orthorhombic scandium oxybromide (ScOBr) [Pmmn], atomically thin sheet, N = 2 layers / r2SCAN+D3(BJ) / cleavage energy: 0.24 J/m2
monoclinic SrPd3P [C2/m], cadmium-for-palladium substitution (12-fold site), sublattice concentration 1/18 / r2SCAN / density of states within about 0.4 eV of the Fermi level: 0.371 states/eV per atom
monoclinic Mg2Ir3Zn6 [C2/m] / PET-OMAD-S (machine-learned potential) / volume: 14.1 Å³/atom
La3Ru [Pnma], Au substituting for Ru, 1 in 8 / PBEsol / density of states within about 0.4 eV of the Fermi level: 1.155 states/eV per atom
GaAlNAs [Pmn21], (100) surface, 8.7 Å film / PET-MAD-S 1.6 (machine-learned potential) / surface energy: 0.68 J/m2
Ta6Mo, (10-11) thin film, ~8 Å thick ({653} of the parent cubic lattice) / HSE12s (remark: doubtful: this k-mesh is coarse for a metal) / work function: 3.91 eV
hexagonal Ca3STe2 [P6_3/mmc] / PET-OMat-S (machine-learned potential) / shear modulus (Hill average): 21.79 GPa / Young's modulus (Hill average): 55.57 GPa / elastic constant C11: 68.65 GPa / elastic constant C12: 26.70 GPa / elastic constant C13: 23.99 GPa / elastic constant C33: 85.08 GPa
1T-niobium disulfide, germanium-for-niobium substitution, sublattice concentration 1/9 / optB88-vdW (remark: doubtful: it includes the strain energy of another functional's geometry) / substitution energy: 2.64 eV